Task: estimate the r2SCAN+rVV10//rev-vdW-DF2 result for the decomposition of CH3CH(CH3)OH* to CH3C(CH3)OH* + H* over Ru(0001) in the presence of coadsorbed cyclopentadienyl (Cp) at 1.9 nm⁻² (supercell area of 1.59 nm²) (remark: the same calculation in rev-vdW-DF2 missed its lab check on clean surfaces' barriers).
Answer: E_a from the adsorbed reactant 0.95 eV

Task: estimate the RPBE//rev-vdW-DF2 result for dissociation of adsorbed Rh(hfac)(CO)2 into adsorbed Rh(CF3C(O)CC(CF3)O)(CO)2 and adsorbed H on Rh(111) carrying 15.9 preadsorbed Zn atoms per nm² (1.57 nm² cell, hfac: hexafluoroacetylacetonate) (remark: the barrier may be too high, as the path starts above the reactants' lowest state; the reactant is unbound in this method, so this means little).
Answer: E_a from the adsorbed reactant 2.81 eV

Q: What does optB88-vdW//rev-vdW-DF2 give for IrF3(a) → IrF2(a) + F(a) on the Ir(100) facet (remark: the same calculation in rev-vdW-DF2 missed its lab check; further bonds break past the saddle)?
A: The E_a from the adsorbed reactant is 0.38 eV.